[r2SCAN on r2SCAN+rVV10 geometries] HfO2(-111) (monoclinic, hydroxylated, 2.3 terminal OH nm⁻² + 2.3 bridging OH nm⁻²), Zn atom (in C2H5Zn; bonded to C, and to 2 O of the surface) of the adsorbed product of the step O-H* + ZnEt2 → O-ZnEt* + C2H6, surface coverage 0.76 nm⁻² (remark: the product may have lower forms): ground-state Bader charge of Zn = 1.01 e, atoms-in-molecules (AIM) charge on Zn with the core vacancy present and its charge counted = 1.58 e, increase in the adsorbate's Bader electron population with the core hole (an overestimate of the charge transfer) = 0.23
[r2SCAN] In2IrBa (No. 63), r2SCAN-optimized geometry with lattice parameters a < c < b: ballistic-limit conductance per cross-sectional area, current crossing the (001) plane = 0.373 ×10¹⁵ S/m², ballistic-limit conductance per cross-sectional area, current crossing the (100) plane = 0.411 ×10¹⁵ S/m², ballistic-limit conductance per cross-sectional area, current crossing the (010) plane = 0.235 ×10¹⁵ S/m², ballistic-limit conductance per cross-sectional area, current crossing the (110) plane = 0.395 ×10¹⁵ S/m², ballistic-limit conductance per cross-sectional area, current crossing the (101) plane = 0.404 ×10¹⁵ S/m², ballistic-limit conductance per cross-sectional area, current crossing the (011) plane = 0.354 ×10¹⁵ S/m²
[r2SCAN] zinc-blende ZnS, diffusion of the Cl_{S}-Va_{S} complex, path: the lowest for long-range travel, charge +1 (remark: not checked against measurements): diffusion barrier = 2.65 eV
[r2SCAN+rVV10] P42/nmc-phase HfO2 with 12.5% La and 6.25% Ge cation substitution, compensated by vacancies on 3.12% of the O sites, cell and ions relaxed to zero stress, single Hf26La4Ge2O62 SQS cell (remark: the tetragonal cell is distorted, and is tetragonal only on average): ρ = 9.613 g/cc, effective frequency of the polar lattice vibrations = 254 cm-1
[B3LYP-D4/C-PCM] first intermediate in the aqueous cleavage of the Si-O bond of Si(OH)F2-OSi(OH)3 (a cluster model of SiO2) by HF2⁻ with NH4⁺, 3 further explicit waters, etchant at 1 mol/L, its parts already together, associative path; at this point: adduct: Si–O distance to the leaving group = 1.651 Å
[r2SCAN] monoclinic ZrO2, interstitial H neighboring N incorporated on the O sublattice, charge state 0, 3-fold coordinated O site, C1 symmetry: H···O distance from the defect H atom to the nearest acceptor it points toward = 2.149 Å, nitrogen–hydrogen bond distance in the defect center = 1.024 Å, net integrated spin magnetization = 0 μ_B
[r2SCAN with semicore states] amorphous In-Ga-Zn oxide (In:Ga:Zn = 5:1:6), O atom (bonded to 4 Zn at 1.95 to 2.03 Å), defect-free, quenched sample 1 (remark: such values missed their lab check; a learned potential made the glass): ¹⁷O C_Q = -3.78 MHz
[dielectric-dependent r2SCAN hybrid on r2SCAN geometries] ZnSe (F-43m), 30° Shockley partial, Burgers vector 1/6⟨112⟩, line along ⟨110⟩, glide plane (111), lowest core structure found, dipole array with cores 19 Å apart (remark: not checked against measurements): average line energy of the Se- and Zn-terminated dislocation cores, sum of core, elastic strain and fault terms = 0.318 eV/Å
[PBEsol ΔSCF on r2SCAN+rVV10 geometries] bare TiN(100), C atom (bonded to 3 H and C) of intact adsorbed BuOH, coverage 0.86 per nm² (remark: its lab check passed, but had no case like this; the hole is probably overscreened in this small cell): C 1s XPS peak position on a Fermi-referenced binding-energy scale calibrated with one measured line = 286.06 eV
[transition-state theory on rev-vdW-DF2//r2SCAN+rVV10] a-TiO2 with a surface OH coverage of 4.1 per nm², reaction O-H* + Hf(OtBu)4 → O-Hf(OtBu)3* + tBuOH (Hf(OtBu)4 = tetrakis(tert-butoxo)hafnium), 1.46 nm² slab cell, gas phase at 10 Pa (remark: this method missed its lab check on sticking probabilities; an upper limit; no saddle was found; one patch of a glass that a learned potential made; the path is probably at a poor site): log10 of the reaction probability per surface collision at 250 °C = 0.0
[HSE06] CrB-type YSi (remark: not checked against measurements): ballistic-limit conductance per cross-sectional area, current crossing the (001) plane = 0.695 ×10¹⁵ S/m², ballistic-limit conductance per cross-sectional area, current crossing the (100) plane = 0.194 ×10¹⁵ S/m², ballistic-limit conductance per cross-sectional area, current crossing the (010) plane = 0.280 ×10¹⁵ S/m², ballistic-limit conductance per cross-sectional area, current crossing the (110) plane = 0.212 ×10¹⁵ S/m², ballistic-limit conductance per cross-sectional area, current crossing the (101) plane = 0.536 ×10¹⁵ S/m², ballistic-limit conductance per cross-sectional area, current crossing the (011) plane = 0.658 ×10¹⁵ S/m²
[harmonic transition-state theory on rev-vdW-DF2] Rh(CH2CHCH2)2* + O* → Rh(CH2CHCH2)(CH2CHCH)* + OH* step on the (211) surface of Rh (remark: this method missed its lab check on barriers): log10 of the forward reaction rate per site in s⁻¹ at unit coverages and 200 °C = 0.1, log10 of the forward reaction rate per site in s⁻¹ at unit coverages and 300 °C = 2.5, log10 of the forward reaction rate per site in s⁻¹ at unit coverages and 400 °C = 4.2, log10 of the reverse reaction rate per site in s⁻¹ at unit coverages and 300 °C = -1.4
[LAK on r2SCAN geometries] amorphous InGaO_x (In/Ga = 2/1), O atom (bonded to 3 In; 2.92 Å from the defect) at an O vacancy holding one H (charge -1; as H on metal; the missing O was bonded to 2 In and 1 Ga; nearest metals In at 1.4 Å, In at 1.9 Å, Ga at 2.2 Å, In at 3.4 Å and In at 3.4 Å) (remark: such values missed their lab check; a learned potential made the glass; metals trap two of the electrons, and in HSE06 such forms are almost never as stable as charge +1): ¹⁷O C_Q = 2.73 MHz
[PBE0-D3(BJ)//ωB97X-D3(BJ)] gas-phase dissociative electron attachment e⁻ + FeCpEt(CO) → FeCp(CO)⁻ + C2H5 (remark: not checked against measurements; a ground state's spin is unsure): 0 K thermochemical threshold energy = 0.88 eV
[r2SCAN+rVV10//rev-vdW-DF2] SiI3N(CH3)2 on Si-terminated C54-TiSi2(111) (remark: the same calculation in rev-vdW-DF2 missed its lab check): chemisorption or physisorption energy (negative if bound) = -0.89 eV, formation energy with respect to gaseous CH4, NH3, SiH4, HI and H2 = -1.42 eV
[B2GP-PLYP-D3(BJ)//ωB97X-D3(BJ)] gas-phase ion-pair formation e⁻ + Ir(C5Me5)(C2H4)2 → Ir(C5Me5)(C2H4)⁻ + C2H4⁺ + e⁻ (remark: not checked against measurements): 0 K thermochemical threshold energy = 11.90 eV
[r2SCAN-D4//ωB97X-D3(BJ)] loss of SiH3O from TiCl3(OSiH3) to give TiCl3 in the gas phase (remark: not checked against measurements): bond strength (BDE, 0 K) = 4.83 eV
[CCSD(T)//PBE0-D3(BJ)] the gas-phase reaction Y(OMe)3 → YH(OMe)2 + HCHO (remark: not checked against measurements): reaction enthalpy change, ΔH_rxn (298 K) = 263.0 kJ/mol
[r2SCAN+rVV10] an adatom of S on free-standing monolayer 1T-ZrS2: stable charge state at midgap Fermi level = 0.00 e
[LC-ωPBE-D3(BJ)/SMD//B3LYP-D4 with no outer waters] displacement of H2O from [Fe(H2O)6]³⁺ by C6H5N3 to form [Fe(C6H5N3)(H2O)5]³⁺ in aqueous solution, ligand, in any protonation state: benzotriazole (remark: the same calculation in ωB97M-V/SMD missed its lab check; the method's mean absolute error on like measurements is 8.8 log units): log10 K_assoc at T = 25 °C = 1.6
[r2SCAN] amorphous GaZnO_x (Ga/Zn = 1/5), Zn atom (with a share of the trapped electrons; neighbours O at 2.05, 2.07 and 2.21 Å; nearest metal Zn at 2.50 Å; 2.33 Å from the defect) at interstitial H (charge -1; as a hydroxyl; nearest metals Zn at 2.3 Å, Zn at 2.4 Å, Ga at 2.5 Å, Zn at 2.5 Å and Zn at 2.6 Å) (remark: a learned potential made the glass; it may ionize in a larger cell; metals trap two of the electrons, and in HSE06 such forms are almost never as stable as charge +1; includes a lasting rearrangement of the glass): Δns in the atomic sphere relative to the same atom without the defect = 0.10
[LAK on r2SCAN geometries] amorphous-phase InGaZnO4, O atom (bonded to 2 In, 1 Ga and 1 Zn at 1.94 to 2.24 Å), melt-quench model no. 1, without defects (remark: such values missed their lab check; a learned potential made the glass): ¹⁷O C_Q = -1.63 MHz
[rev-vdW-DF2] one Zn atom on a free-standing pristine NbS2 monolayer with the trigonal prismatic 1H structure, adatom at its binding site (remark: the same calculation in r2SCAN+rVV10 missed its lab check): out-of-plane distance from the center plane of the sheet = 2.78 Å
[scalar-relativistic CCSD(T)] two-atom system of uncharged Rh and I in free space, pair energy minus the sum of the isolated-atom energies, lowest state found (remark: not checked against measurements): interaction energy ΔE_int at 1 Å = 270.6 eV, interaction energy ΔE_int at 1.1 Å = 174.4 eV, interaction energy ΔE_int at 1.2 Å = 111.8 eV, interaction energy ΔE_int at 1.3 Å = 71.78 eV, interaction energy ΔE_int at 1.4 Å = 45.05 eV, interaction energy ΔE_int at 1.5 Å = 27.84 eV